Calculated properties

r2SCAN+SOC run on tetragonal HfSc3Ti4P4 (#107) finished: computed VBM–CBM gap = 0.00 eV
PBEsol run on BaTlO6I (P312) finished: compression modulus = 77 GPa
PBEsol run on tetragonal Pt2Au (#139), same cell size and shape as Pt2Pd finished: resistivity–mean free path product in the basal plane = 5.515 10⁻¹⁶ Ω m², ρ0λ along c = 6.468 10⁻¹⁶ Ω m²
PBEsol run on monoclinic MgPbSn2Te4 (#10), (001) in-plane biaxial strain of +3% finished: ΔE vs. the undeformed cell = 9.807 meV atom⁻¹, average of the two in-plane principal stresses (tension taken as positive) = 1.704 GPa
OFR2 run on hexagonal TaVB4 (#191) finished: computed VBM–CBM gap = 0.00 eV
HSE06 run on antiperovskite Ca3AuN, -2.4% [001] uniaxial strain (remark: without LO-TO splitting) finished: highest optical phonon frequency at Γ = 388 1/cm
MGGAC run on HfZrGe2O8 (I-4m2), -3% biaxial strain in the (100) plane finished: computed VBM–CBM gap = 5.92 eV
PBEsol run on rhombohedral Sc4Al3N7 (#160) finished: minimum optical phonon frequency ω_min at the Γ point (imaginary modes negative) = 98.70 1/cm
PET-OMAD-S (machine-learned potential) run on Sc2SbP (P63/mmc) finished: second-order elastic constant C44 = 73.38 GPa, νH = 0.281, vL (polycrystal) = 5.361 km s⁻¹, transverse elastic wave velocity in the polycrystal = 2.959 km s⁻¹, Debye characteristic temperature from elastic data = 355.7 K
HSE06 run on rhombohedral ZnSiAs2 (zinc silicon arsenide) (#160) finished: minimum optical phonon frequency ω_min at the Γ point (imaginary modes negative) = 66.70 1/cm
r2SCAN run on hexagonal Al5C3N (#186) finished: a-axis length = 3.289 Å, c-axis length = 21.68 Å, volumetric mass density = 3.023 g cm⁻³, nearest-neighbor distance averaged over all atoms = 1.922 Å, d_min(Al–first shell) = 1.841 Å, largest Al–ligand distance in the first coordination shell = 2.136 Å [experiment: a = 3.287, c = 21.59 Å (hexagonal), density = 3.039 g/cm³ (X-ray density, X-ray diffraction)]
WC run on tetragonal CoNi5 (#123) finished: magnetic moment per atom = 0.79 μ_B/atom
r2SCAN+D4 run on orthorhombic K2S (potassium sulfide) (#62) finished: ε(0) = 8.1
TM run on tetragonal LaSi2NbO8 (#119) (remark: doubtful) finished: me* = 6.12 m₀
AM05 run on Sn2Ge3SiN8 (R3m), -1.5% uniaxial strain along [0001] finished: computed minimum direct band gap = 1.712 eV
r2SCAN run on orthorhombic Ti3HfC2N2 (#65) finished: average volume per atom = 10.4 Å³/atom
r2SCAN+D3(BJ) run on monoclinic Ge2STe3 (#8), (001) in-plane biaxial strain of +0.8% (remark: doubtful: a label or description may not fit the structure that was computed) finished: minimum optical phonon frequency ω_min at the Γ point (imaginary modes negative) = 47.18 1/cm
r2SCAN run on Ag2CdI4 (I-42m), +2.4% biaxial strain in the (100) plane finished: ε(0) = 6.4
PBEsol run on monoclinic Cu2ZnSiS2Te2 (#5), (001) in-plane biaxial strain of -0.75% (remark: without LO-TO splitting) finished: highest optical phonon frequency at Γ = 460 1/cm
Stillinger-Weber (force field) run on Hg4ZnSe2Te3 (Imm2) finished: average volume per atom = 30.2 Å³/atom
LDA run on orthorhombic Cd4HgS4Te (#44), (001) in-plane biaxial strain of +2% finished: ΔE vs. the undeformed cell = 3.051 meV atom⁻¹, average of the two in-plane principal stresses (tension taken as positive) = 0.925 GPa
r2SCAN+rVV10 run on VClBr3 (Pmn21), at 4 GPa finished: highest spin moment of any atom = 0.979 Bohr magnetons
rev-vdW-DF2 run on hexagonal GeSiC2 (#187) finished: minimum optical phonon frequency ω_min at the Γ point (imaginary modes negative) = 46.39 1/cm, Tr(κL)/3 at 300 K = 48.10 W/m·K, phonon thermal conductivity perpendicular to the c-axis at 300 K = 71.14 W/m·K, lattice thermal conductivity (κxx + κyy + κzz)/3 at 300 K with one isotope per element = 50.57 W/m·K
B3LYP+SOC run on monoclinic BaSrN6Cl2 (#6) finished: average volume per atom = 19.2 Å³/atom
HSE06 run on CoPb2I6 (C2/m) finished: magnetic moment per atom = 0.33 μ_B/atom
PET-OMat-S (machine-learned potential) run on tetragonal SrCaMo2O8 (#82) finished: transverse elastic wave velocity in the polycrystal = 2.665 km s⁻¹, Debye characteristic temperature from elastic data = 365.2 K
r2SCAN run on monoclinic Zn2SnTe2Se2 (#3), at 2 GPa finished: computed minimum direct band gap = 0.155 eV
PBEsol+D3(BJ) run on cubic K2BiIO6 (#225) (remark: doubtful: it includes the strain energy of another functional's geometry) finished: enthalpy of formation = -1.15 eV per atom
PBEsol run on tetragonal ZnHfN2 (#141) finished: second-order elastic constant C13 = 148.0 GPa, second-order elastic constant C33 = 169.4 GPa, second-order elastic constant C44 = 116.1 GPa, νH = 0.281, vL (polycrystal) = 5.680 km s⁻¹, transverse elastic wave velocity in the polycrystal = 3.133 km s⁻¹
OFR2 run on HfPdTe4 (P-3m1) finished: D(E) averaged from about 0.2 eV below to about 0.2 eV above EF = 0.283 states/eV per atom
TM run on orthorhombic SrIn2 (#74) finished: D(E) averaged from about 0.4 eV below to about 0.4 eV above EF = 0.417 states/eV per atom
PBEsol run on hexagonal LiBaAs (#194) (remark: doubtful) finished: mean electronic dielectric constant ε∞ = 9.867, Tr(κL)/3 at 300 K = 2.275 W/m·K, phonon thermal conductivity perpendicular to the c-axis at 300 K = 2.318 W/m·K, lattice thermal conductivity κL along c at 300 K = 2.188 W/m·K, lattice thermal conductivity (κxx + κyy + κzz)/3 at 300 K with one isotope per element = 2.294 W/m·K, n∞ (orientational average) = 3.141